Q: What does SG4 give for the ordered Cd₀.₅Hg₀.₅S(10-10) surface (space group R-3m, No. 166) (7.1 Å thick)?
A: The surface energy per unit area is 0.17 J m⁻².